{"compound": "AgO6V2", "space_group": "P-1, #2", "system": "point defect Vac_{O}^0 (site 3 of 3), 36-atom cell, from the pure elements", "method": "MS1", "remark": "doubtful: it includes the strain energy of another functional's geometry", "formation energy [eV]": 2.49}
{"compound": "W8Mo", "space_group": "I4/mmm", "method": "r²SCAN", "lattice parameter a [angstrom]": 9.496, "lattice parameter c [angstrom]": 3.170}
{"compound": "Al3NbRh2 (110) surface", "space_group": "P4/mmm, #123", "system": "10.4 Å film", "method": "HSE06", "E_vac − EF [eV]": 4.47}
{"compound": "SrLa4Se5", "space_group": "I4/mmm", "system": "(001) surface, 15.1 Å film", "method": "HSE06", "E_vac − EF [eV]": 2.43}
{"compound": "AuIn8", "space_group": "I4/mmm", "method": "r²SCAN", "density of states N(E) averaged over approximately EF ± 0.2 eV [states/eV per atom]": 0.404}
{"compound": "SrFeRhAs2", "space_group": "I-4m2", "method": "r²SCAN", "formation energy [eV atom⁻¹]": -0.65}
{"compound": "Sc6CuTe2", "space_group": "P-62m", "system": "S substituting for Te, 1 in 6", "method": "r2SCAN+SOC", "substitutional energy [eV]": -0.46}
{"compound": "ZrB12", "space_group": "Fm-3m", "system": "(001) surface, 11.0 Å film", "method": "PET-OMat-S (machine-learned potential)", "surface energy γ [J/m^2]": 3.44}
{"compound": "Y2Pd4Ga3Ge", "space_group": "P-4m2", "system": "neutral Y-on-Pd antisite (site 1 of 3), 30-atom cell, from the pure elements", "method": "HSE06", "remark": "doubtful: it includes the strain energy of another functional's geometry", "formation energy [eV]": 1.74}
{"compound": "Au2La (110) surface", "space_group": "Imma, #74", "system": "5.9 Å film", "method": "r²SCAN", "surface energy γ [J/m^2]": 1.04}
{"compound": "La3Ir", "space_group": "Pnma", "system": "(100) surface, 7.3 Å film", "method": "HSE06", "E_vac − EF [eV]": 2.78}
{"compound": "MgTi3O6", "space_group": "R-3", "system": "(11-20) surface, 10.3 Å film", "method": "r²SCAN", "electron affinity [eV]": 3.82}
{"compound": "hexagonal gallium monosulfide", "system": "point defect Rh_{S}, 1 in 16", "lab value": "undoped GaS (P63/mmc): band gap 2.5 eV", "method": "vdW-DF3-opt2", "calculated widest band gap in the vicinity of the Fermi level [eV]": 0.798, "calculated E_gap (HOMO-LUMO) [eV]": 0.000}
{"compound": "AlAu3In (010) surface", "space_group": "P2_1/m, #11", "system": "6.4 Å film", "method": "r²SCAN", "surface energy γ [J/m^2]": 0.84}
{"compound": "B2Ba2MnO6", "space_group": "C2/m, #12", "method": "PBEsol", "remark": "not the ground state", "K0 [GPa]": 88}
{"compound": "Co4CuNi6Ru", "space_group": "I4/mmm, #139", "method": "SevenNet-0 (machine-learned potential)", "average volume per atom [Å^3/atom]": 11.3}
{"compound": "Ag2TeI6", "space_group": "P-31m", "system": "sheet, 2 layers", "method": "PBEsol+D3", "electron affinity [eV]": 4.42}
{"compound": "CoMn3Se4", "space_group": "P-43m, #215", "method": "MACE-MPA-0 (machine-learned potential)", "remark": "not the ground state", "average volume per atom [Å^3/atom]": 24.7}
{"compound": "CoGaGe (001) surface", "space_group": "P4/nmm, #129", "system": "10.9 Å film", "method": "r²SCAN", "mean nearest-neighbour (NN) spacing [angstrom]": 2.454, "separation of the film's two opposite outermost atomic planes [angstrom]": 8.789, "minimum interatomic distance [angstrom]": 2.405}
{"compound": "Ge5S2Se2Te", "space_group": "Cm, #8", "system": "point defect Te_{Se}^0 (site 2 of 2), 30-atom cell", "method": "HSE12s", "calculated widest band gap in the vicinity of the Fermi level [eV]": 0.340, "calculated E_gap (HOMO-LUMO) [eV]": 0.340}
{"compound": "VPt3", "space_group": "Pm-3m", "system": "Nb substituting for Pt, 1 in 24", "method": "MACE-MPA-0 (machine-learned potential)", "substitutional energy [eV]": -0.34}
{"compound": "ordered Mg0.75Zn0.25O (010) surface", "space_group": "Cm, #8", "system": "4.9 Å film", "method": "r²SCAN", "surface energy γ [J/m^2]": 1.48}
{"compound": "MgO2Sc6Zn", "space_group": "Fm-3m, #225", "method": "PBEsol", "density of states N(E) averaged over approximately EF ± 0.4 eV [states/eV per atom]": 0.601, "shear modulus (VRH average) [GPa]": 74.10, "VRH Young's modulus [GPa]": 178.2, "highest phonon frequency at q = 0 for the cell used in the calculation [cm^-1]": 466.9, "alloy formation enthalpy from the Pm-3m parent compounds Sc3ZnO and Sc3MgO [meV atom⁻¹]": 11.65, "VRH Poisson's ratio": 0.202}
{"compound": "elpasolite F6InNaRb2", "system": "point defect Mn_{Na}, 1 in 4", "method": "r²SCAN", "lattice parameter a [angstrom]": 8.675, "mean distance between the dopant and its 6 nearest neighbours [angstrom]": 2.143, "lattice volume change on a per-atom basis [%]": 0.558}